DFT results

mBEEF predicts that neutral Hᵢ in GaSi₂Y₂ (P4/mbm) (relative to the pure elements, supercell of 30 atoms) (remark: doubtful: it includes the strain energy of another functional's geometry) has a formation energy E_f of 0.4 eV.
HSE06 hybrid DFT predicts that a (100) film of SrPd4Si4 (about 8 Å thick (on the ordered crystal's own axes), with Ni for the outermost Pd) has a computed band gap Eg of 0.0 eV.
HSE06 hybrid DFT gives neutral V_S in MgSSeZn (P6₃mc) (relative to the pure elements, supercell of 32 atoms) (remark: doubtful: it includes the strain energy of another functional's geometry) a formation energy E_f of 4.1 eV.
r2SCAN+SOC gives Cs substituting for Sr in SrRu2O6 (P-31m) (12.5% Cs) a computed HOMO-LUMO gap of 0.000 eV.
DFT (PBEsol) predicts that Zn2As2O7 (P-1) has a formation enthalpy of -1.4 eV/atom.
r2SCAN+SOC gives platinum(3 1 1) surface (3.5 Å thick film) a vacuum work function of 5.3 eV. When Pt (Fm-3m) is measured, the work function is 5.65 eV (thermionic).
r2SCAN meta-GGA gives Ga_Fe (site 1 of 6) in CoFe₁₁ (P-6m2) (9.09% Ga-doped) a mean density of states in a window of roughly ±0.4 eV centred on EF of 0.977 states/eV per atom, a degree of spin polarisation around EF of -67.53 % and a largest single-site spin moment (m_max) of 2.611 Bohr magnetons.
DFT (PBEsol) gives CuF₆NaTi (P312) (remark: doubtful: the cell and its end members may not have kept one structure) a formation energy referenced to the P-31m phases of Na₂TiF₆ and Cu₂TiF₆ of 5.788 meV atom⁻¹.